crystal, space group, case, functional, remark, surface formation energy [J/m^2]
Rb2PtH6, Fm-3m, "(110) slab, d_slab = 6.0 Å", PET-MAD-S 1.6 (machine-learned potential), -, 0.2
TiRhP, P-62m, "(10-10) slab, d_slab = 21.5 Å", SevenNet-l3i5 (machine-learned potential), -, 1.2
Hf3Cr2N5, I4/mmm, "(110) slab, d_slab = 8.8 Å", r2SCAN+rVV10, -, 1.6
VCr2Mn, I4/mmm, "(100) slab, d_slab = 10.0 Å", PET-OMat-S (machine-learned potential), -, 3.0
CaMg4Au2, P42/mnm, "(001) slab, d_slab = 8.9 Å", r2SCAN meta-GGA, -, 0.9
ordered In0.2Al0.8N, I-4, "(100) slab, d_slab = 10.6 Å", PBEsol+D3, doubtful: it includes the strain energy of another functional's geometry, 3.9
Cd2ZnSeTe2, Cmc21, "(010) slab, d_slab = 11.4 Å", DFT (PBEsol), -, 0.3
SnGeTe3, Ima2, "(010) slab, d_slab = 6.3 Å", DFT-LDA, -, 0.2
Y2NiIn, P4/mmm, "(110) slab, d_slab = 12.0 Å", MACE-MPA-0 (machine-learned potential), -, 0.9
Sc2FeAg, P4/mmm, "(110) slab, d_slab = 4.4 Å", HISS+SOC, doubtful: it includes the strain energy of another functional's geometry, 1.7
Zr2Ti3Ge4, P21/c, "(010) slab, d_slab = 10.3 Å", r2SCAN meta-GGA, -, 2.2
TaAu2Cu, P4mm, "(110) surface, 10.1 Å film", MS-PBEl, doubtful: it includes the strain energy of another functional's geometry, 1.7